Calculated properties

| Compound | Symmetry | Method | Remark | Magnetization M [μ_B/atom] |
|---|---|---|---|---|
| RbCdSb | P4/nmm | r2SCAN+rVV10 | - | 0.0 |
| ZrGeTe3Se | P2_1/m, No. 11 | r2SCAN | - | 0.0 |
| Hg4ZrCl5 | Amm2 | r2SCAN+D4 | - | 0.0 |
| Li3Zn3Sb2As | Imm2 | HSE06 | - | 0.0 |
| Ta6NbGe | Pmm2, No. 25 | r2SCAN | - | 0.0 |
| tetragonal BiCoO3 | P4mm | r2SCAN | - | 0.0 |
| Li2InSn2 | I4/mmm, No. 139 | r2SCAN | - | 0.0 |
| beta-Cu2HgI4 | - | r2SCAN+D4 | - | 0.0 |
| K2As2P | C2/m, No. 12 | PBE | - | 0.0 |
| SrNF | C2/m | rev-vdW-DF2 | - | 0.0 |
| Cr3GeC | Cmcm, No. 63 | PBEsol | - | 0.0 |
| AcI | Fm-3m, No. 225 | r2SCAN | - | 0.0 |
| RaSrAs2 | P-6m2, No. 187 | r2SCAN+rVV10 | - | 0.0 |
| InGa2AlSe4 | P3m1 | rev-vdW-DF2 | - | 0.0 |
| HoZrN2 | R-3m, No. 166 | r2SCAN | 4f moments left out | 0.0 |
| ordered Ba0.5Ca0.5RhH3 | P4/mmm, No. 123 | r2SCAN | - | 0.0 |
| TaVAl6 | Cmmm, No. 65 | r2SCAN | - | 0.0 |
| LuIn4P5S20 | C2, No. 5 | r2SCAN+rVV10 | - | 0.0 |
| ZrReSi | P-62m, No. 189 | PBE | - | 0.0 |
| LaB2C2 | P4/mbm, No. 127 | r2SCAN+rVV10 | - | 0.0 |
| Ra3BaPt2 | P-4m2, No. 115 | r2SCAN | - | 0.0 |
| CsAu3S2 | P-3m1, No. 164 | r2SCAN+rVV10 | - | 0.0 |
| As2Te2Se | R-3m, No. 166 | vdW-DF-cx | - | 0.0 |
| cubic perovskite SrTaO3 | Pm-3m | r2SCAN | - | 0.0 |
| KZnAuCl4 | C2, No. 5 | r2SCAN+rVV10 | - | 0.0 |
| As2O | Pmmn, No. 59 | r2SCAN | - | 0.0 |
| TlYSe2 | R3m, No. 160 | r2SCAN | - | 0.0 |
| Sc2GaO3(BO3) | P2_1/m, No. 11 | PBEsol | - | 0.0 |
| CeThN2Te | P3m1, No. 156 | r2SCAN | - | 0.0 |
| Mg2PtTe2I4 | P-3m1, No. 164 | vdW-DF3-opt2 | - | 0.0 |
| ZnHfS3 | Cmc2_1, No. 36 | r2SCAN+rVV10 | - | 0.0 |
| ZrTiCu | I4mm | r2SCAN+rVV10 | - | 0.0 |